ZnGaSnAs3 (Imm2, no. 44), germanium-on-gallium substitution (GeGa) / a hydrogen-like model (on r2SCAN+rVV10's band mass) (remark: a hydrogen-like estimate) / Ge donor ionization energy 0.00 eV / depth of the deepest CTL from the closest band edge 0.00 eV